{"compound": "TiTaMoRh", "space_group": "F-43m", "method": "PET-OMAD-S (machine-learned potential)", "remark": "without LO-TO splitting", "highest-frequency Γ mode without LO–TO splitting [1/cm]": 236}
{"compound": "trigonal GaIn2Sc3N6", "space_group": "P3m1", "method": "r2SCAN", "softest optical mode frequency at q = 0 (negative if unstable) [1/cm]": 58.04, "ε∞ (isotropic average)": 6.256, "long-wavelength index of refraction (isotropic average)": 2.501}